DFT results

## SrLi2GeS2Se2 in C2, -1% biaxial strain in the (001) plane
DFT-r2SCAN results
volume: 22 Å³ per atom